First-principles data

Crystal & Case & Method & Remark & Infrared intensity (per cell, field normal to the surface) [km/mol] \\
\hline
clean, 2×1-reconstructed (001) face of silicon & band of the rock of SiH3 bonded to Sn (2 modes per cell) at the reacting site after the step SiH4(g) → SiH3* + H* (at the two atoms of one dimer (bare Si and bare Sn)), simulation cell of 2.4 nm² & PBEsol & not checked against measurements; the product may have lower forms & 1.1 \\
hydroxylated α-cristobalite SiO$_{2}$(101) (single silanols, 4.9 OH/nm²) & band of the antisymmetric Mo-Cl stretch of Cl bonded to Mo (one mode per cell) at the reacting site before the step O-MoCl4* + SiH4 → O-MoHCl3* + SiH3Cl (earlier: MoCl5 binds at O-H and loses Cl as HCl), simulation cell of 1.6 nm² & PBEsol & not checked against measurements & 0.3 \\